LaSmMn₂Ga₂ (space group P4mm), superlattice, 1/1 stacking by MVS -> density of states within about 0.4 eV of the Fermi energy 1.101 states/eV per atom, DOS spin polarization near E_F 39.04 %, highest spin moment of any atom 5.439 Bohr magnetons